{"formula": "tetragonal rutile stannic oxide", "case": "Pd incorporated on the Sn sublattice, x_Pd = 12.5%", "xc": "HSE06", "lattice constant a [Å]": 4.723, "lattice constant c [Å]": 3.179, "mean distance from the doped site to its 6 nearest neighbours [Å]": 2.001, "change in volume per atom [%]": -1.653}
{"formula": "NbW3Se6Te2", "sg": "P3m1", "case": "Bi substituting for Te (site 1 of 2), 1 in 6", "xc": "r2SCAN+rVV10", "lattice constant a [Å]": 3.394, "lattice constant c [Å]": 26.69, "mean distance from the doped site to its 3 nearest neighbours [Å]": 2.888, "change in volume per atom [%]": 0.132}